Calculated properties

Calculations on polar orthorhombic (Pca21) ZrO2 ((101) film at 0% biaxial strain, uniform polarization reversal through the tetragonal structure) with GGA-PBEsol (remark: the same calculation in r2SCAN+rVV10 missed its lab check; real films switch at far lower fields) yield a forward-switching intrinsic E_c, from the steepest gradient of the energy–polarization path of 11.1 MV/cm and an intrinsic E_c from the steepest slope of the path (backward) of 11.0 MV/cm. Calculations on w-AlN with 25% of the cation sites occupied by Mg and 25% by Zr (dopants filling adjacent c-planes in sequence) (stress-free, Al24Mg12Zr12N48 cell, uniform polarization reversal through the layered hexagonal structure) with r²SCAN (remark: the same calculation in r2SCAN+rVV10 missed its lab check; real films switch at far lower fields) yield a forward-switching intrinsic E_c, from the steepest gradient of the energy–polarization path of 12.1 MV/cm and an intrinsic E_c from the steepest slope of the path (backward) of 12.3 MV/cm. With r²SCAN, we obtain for Hf0.5Zr0.5O2, polar orthorhombic phase (Pca21) ((101) film at -3% biaxial strain, one quasi-random Hf16Zr16O64 cell, uniform polarization reversal with the polar and spacer layers swapping roles) (remark: the same calculation in r2SCAN+rVV10 missed its lab check; probably an upper bound; real films switch at far lower fields) a forward-switching intrinsic E_c, from the steepest gradient of the energy–polarization path of 18.1 MV/cm and an intrinsic E_c from the steepest slope of the path (backward) of 9.9 MV/cm. With r2SCAN+rVV10, we obtain for wurtzite AlN with Zn on 16.7% of the cation sites and Hf on 16.7% of the cation sites ((0001) film at +1% biaxial strain, one quasi-random Al32Zn8Hf8N48 cell, uniform polarization reversal through the layered hexagonal structure) (remark: this method missed its lab check; real films switch at far lower fields) a forward-switching intrinsic E_c, from the steepest gradient of the energy–polarization path of 23.6 MV/cm and an intrinsic E_c from the steepest slope of the path (backward) of 23.3 MV/cm. Calculations on Y-doped polar orthorhombic HfO2 (Pca2₁) with Y on 6.25% of cation sites and charge-compensating vacancies on 1.56% of O sites ((001) film at -2% biaxial strain, one quasi-random Hf30Y2O63 cell, uniform polarization reversal with the polar and spacer layers swapping roles) with LDA (remark: the same calculation in r2SCAN+rVV10 missed its lab check; real films switch at far lower fields) yield a forward-switching intrinsic E_c, from the steepest gradient of the energy–polarization path of 13.3 MV/cm and an intrinsic E_c from the steepest slope of the path (backward) of 10.1 MV/cm. With r²SCAN, we obtain for AlN (wurtzite), Zn content 8.33% and Hf content 8.33% of cation sites ((0001) film at -2% biaxial strain, one quasi-random Al40Zn4Hf4N48 cell, uniform polarization reversal through the layered hexagonal structure) (remark: the same calculation in r2SCAN+rVV10 missed its lab check; real films switch at far lower fields) a forward-switching intrinsic E_c, from the steepest gradient of the energy–polarization path of 41.2 MV/cm and an intrinsic E_c from the steepest slope of the path (backward) of 40.9 MV/cm. With GGA-PBEsol, we obtain for polar orthorhombic (Pca21) HfO2 with Sc on 3.12% of the cation sites and H on 1.56% of the anion sites (stress-free, one quasi-random Hf31ScO63H cell, uniform polarization reversal with oxygen crossing the cation planes, through Pbcm) (remark: the same calculation in r2SCAN+rVV10 missed its lab check; real films switch at far lower fields) a forward-switching intrinsic E_c, from the steepest gradient of the energy–polarization path of 17.5 MV/cm and an intrinsic E_c from the steepest slope of the path (backward) of 17.5 MV/cm. With r2SCAN+rVV10, we obtain for HfO2 (polar orthorhombic, No. 29) doped with Ca and Nb on 6.25% and 12.5% of the cation sites respectively (stress-free, one quasi-random Hf26Nb4Ca2O64 cell, uniform polarization reversal with oxygen crossing the cation planes, through Pbcm) (remark: this method missed its lab check; real films switch at far lower fields) a forward-switching intrinsic E_c, from the steepest gradient of the energy–polarization path of 16.8 MV/cm and an intrinsic E_c from the steepest slope of the path (backward) of 19.7 MV/cm. Calculations on Ba-doped polar orthorhombic Hf0.5Zr0.5O2 (Pca2₁) with Ba on 3.12% of cation sites and charge-compensating vacancies on 1.56% of O sites ((111) film at -2% biaxial strain, one quasi-random Zr16Hf15BaO63 cell, uniform polarization reversal with the polar and spacer layers swapping roles) with GGA-PBEsol (remark: the same calculation in r2SCAN+rVV10 missed its lab check; real films switch at far lower fields) yield a forward-switching intrinsic E_c, from the steepest gradient of the energy–polarization path of 9.1 MV/cm and an intrinsic E_c from the steepest slope of the path (backward) of 4.4 MV/cm. With GGA-PBEsol, we obtain for GaN (wurtzite), Zn content 8.33% and Hf content 8.33% of cation sites ((0001) film at -2% biaxial strain, one quasi-random Ga40Zn4Hf4N48 cell, uniform polarization reversal through the layered hexagonal structure) (remark: the same calculation in r2SCAN+rVV10 missed its lab check; real films switch at far lower fields) a forward-switching intrinsic E_c, from the steepest gradient of the energy–polarization path of 42.6 MV/cm and an intrinsic E_c from the steepest slope of the path (backward) of 41.5 MV/cm. With r²SCAN, we obtain for polar orthorhombic (Pca21) ZrO2 with Mg on 3.12% of the cation sites and Mo on 3.12% of the cation sites (stress-free, one quasi-random Zr30MgMoO64 cell, uniform polarization reversal with oxygen crossing the cation planes, through Pbcm) (remark: the same calculation in r2SCAN+rVV10 missed its lab check; real films switch at far lower fields) a forward-switching intrinsic E_c, from the steepest gradient of the energy–polarization path of 14.4 MV/cm and an intrinsic E_c from the steepest slope of the path (backward) of 14.4 MV/cm. With r2SCAN+rVV10, we obtain for wurtzite AlN with Sr on 25% of the cation sites and Zr on 25% of the cation sites (stress-free, one quasi-random Al24Sr12Zr12N48 cell, uniform polarization reversal through the layered hexagonal structure) (remark: this method missed its lab check; real films switch at far lower fields) a forward-switching intrinsic E_c, from the steepest gradient of the energy–polarization path of 31.6 MV/cm and an intrinsic E_c from the steepest slope of the path (backward) of 21.0 MV/cm. With GGA-PBEsol, we obtain for polar orthorhombic (Pca21) ZrO2 with Mg on 6.25% of the cation sites and compensating vacancies on 3.12% of the O sites ((111) film at 0% biaxial strain, one quasi-random Zr30Mg2O62 cell, uniform polarization reversal with oxygen crossing the cation planes, through Pbcm) (remark: the same calculation in r2SCAN+rVV10 missed its lab check; real films switch at far lower fields) a forward-switching intrinsic E_c, from the steepest gradient of the energy–polarization path of 17.8 MV/cm and an intrinsic E_c from the steepest slope of the path (backward) of 15.5 MV/cm. Calculations on In-doped polar orthorhombic HfO2 (Pca2₁) with In on 6.25% of cation sites and charge-compensating vacancies on 1.56% of O sites ((001) film at -2% biaxial strain, one quasi-random Hf30In2O63 cell, uniform polarization reversal with the polar and spacer layers swapping roles) with r2SCAN+rVV10 (remark: this method missed its lab check; real films switch at far lower fields) yield a forward-switching intrinsic E_c, from the steepest gradient of the energy–polarization path of 16.2 MV/cm and an intrinsic E_c from the steepest slope of the path (backward) of 14.8 MV/cm. With r²SCAN, we obtain for GaN (wurtzite), Zn content 8.33% and Ge content 8.33% of cation sites (stress-free, one quasi-random Ga40Zn4Ge4N48 cell, uniform polarization reversal through the layered hexagonal structure) (remark: the same calculation in r2SCAN+rVV10 missed its lab check; real films switch at far lower fields) a forward-switching intrinsic E_c, from the steepest gradient of the energy–polarization path of 38.3 MV/cm and an intrinsic E_c from the steepest slope of the path (backward) of 38.9 MV/cm.